Compound; Case; Theory; Remark; Result
the gas-phase abstraction Co(EtCp)2 + OH → Co(cyclo[C(CH2CH2)CHCHCHCH])(EtCp) + H2O; -; ωB97M-V//ωB97X-D3(BJ); -; "Eckart tunneling factor at the highest transition state (100 °C) 1; Eckart tunneling factor at the highest transition state (200 °C) 1; Eckart tunneling factor at the highest transition state (300 °C) 1; Eckart tunneling factor at the highest transition state (400 °C) 1"
nitrogen grain boundary diffusion in fcc rhodium at the Σ9 (114)[1-10] symmetric tilt GB; -; PBEsol; the same calculation in r2SCAN missed its lab check; segregation energy from its most stable site in bulk Rh (negative if bound) -1.08 eV
cubic diamond (carbon); Ca(C) center, charge state q = 0; HSE06; rough, as its electronic state depends on the k-points; "distance from Ca to C (the 2 nearest C) 1.81 Å; stretching force constant between Ca and C (the 2 nearest C) 27.5 eV/Å²; distance from Ca to C (the 3rd to 4th nearest C) 2.05 Å; stretching force constant between Ca and C (the 3rd to 4th nearest C) 19.3 eV/Å²"
Mn_2 cluster on Ru(0001) fully covered with H occupying the fcc hollow sites; minimum-energy piled-up or vertical arrangement; r2SCAN+rVV10; -; "shortest Mn-Mn distance within the cluster 2.52 Å; shortest distance to a surface H atom 1.94 Å; net Bader charge on the cluster 0.86 e; net Hirshfeld spin moment on the cluster 0.6 μB; adhesion energy against the free cluster frozen in this shape (positive if bound) 3.29 eV"